DFT results

PBEsol run on S1 Zn2 Zr4 (C2/m), (100)-oriented surface, film thickness 4.4 Å finished: surface formation energy = 1.9 J m⁻²